We ran G0W0 from r2SCAN on BaV₂O₂F₈ (space group P-1, triclinic) and found that its smallest vertical quasi-particle gap at the G₀W₀ level with an r²SCAN reference is 7.92 eV and its difference between the direct and fundamental band gaps (G0W0 from r2SCAN) is 0.00 eV.

We ran G0W0 from r2SCAN on Cs₂HgS₂ (space group C2/m, monoclinic) (start: r²SCAN) and found that its smallest vertical quasi-particle gap at the G₀W₀ level with an r²SCAN reference is 4.14 eV and its difference between the direct and fundamental band gaps (G0W0 from r2SCAN) is 0.14 eV.